Compound & Symmetry & Method & Remark & Total magnetic moment per atom [μB/atom] \\
\hline
Cu3AsP & P4/nmm & r2SCAN+rVV10 & - & 0.00 \\
indium silicide In₇Si & R3̄m & PBEsol & - & 0.00 \\
YCoIn2 & Pmma & r2SCAN & the magnetic order is undecided & 0.44 \\
Cs2LiCu3F12 & R-3m & HSE06 & - & 0.00 \\
Zr₂Nb₃Sn₃ intermetallic & I4/m & r2SCAN & - & 0.00 \\
platinum gallium boride Pt₂GaB₂ & Cmmm & r2SCAN & - & 0.00 \\
Zr₃Be₃Si₂B & Cmcm & r2SCAN & - & 0.00 \\
Au2Si3Bi & P63/mmc & r2SCAN & - & 0.00 \\
calcium oxide Ca₃O₂ & Cmcm & r2SCAN & the magnetic order is undecided & 0.02 \\
copper niobium oxide CuNbO₄ & P1̄ & r2SCAN & - & 0.00 \\
barium manganese fluoride Ba₂MnF₇ & Immm & r2SCAN+U & - & 0.00 \\
copper manganese oxide CuMn₂O₄ & Imma & r2SCAN+U & - & 1.00 \\
palladium telluride Pd₅Te₃ & P2₁ & r2SCAN+rVV10 & - & 0.00 \\
TcCCl₇ & Cc & r2SCAN+rVV10 & - & 0.00 \\
Rb₂HgSn intermetallic & Cmcm & r2SCAN & - & 0.00 \\
CuSc2TaN4 & Fmm2 & r2SCAN & - & 0.00 \\
BiVO4 & P4/nbm & r2SCAN & - & 0.00 \\
sodium nickel oxide NaNi₄O₈ & C2/m & r2SCAN & the magnetic order is undecided & 0.08 \\
Zr₂I₃Br & Pmn2₁ & r2SCAN+rVV10 & - & 0.00 \\
Ba2CeZrO6 & R-3 & r2SCAN & - & 0.00 \\
terbium iron aluminum boride TbFe₂Al₂B & P4/mmm & r2SCAN & 4f moments left out & 0.00 \\
Fe3NS2 & Cmc21 & r2SCAN & - & 0.00 \\
AgScIr2O6 & C2/m & r2SCAN & the magnetic order is undecided & 0.20 \\
copper indium oxide Cu₆InO₈ & Fm3̄m & r2SCAN+U & the magnetic order is undecided & 0.07 \\
platinum indium arsenide Pt₃InAs₅ & R3m & r2SCAN+rVV10 & - & 0.00 \\
magnesium manganese silicide Mg₂Mn₃Si & C2 & r2SCAN & - & 0.00 \\
Sn2VO5 & Pc & r2SCAN+U+rVV10 & - & 0.00 \\
chromium manganese germanide Cr₂MnGe & Fm3̄m & r2SCAN & - & 0.25 \\
GeAs₂S₅ & P2₁/c & r2SCAN+rVV10 & - & 0.00 \\
zirconium selenide Zr₃Se₅ & Fddd & r2SCAN+rVV10 & - & 0.00 \\
barium nickel titanium oxide BaNi₂TiO₆ & Cm & r2SCAN+U & the magnetic order is undecided & 0.00 \\
iron arsenide Fe₃As₂ & P6̄m2 & r2SCAN+rVV10 & - & 1.50 \\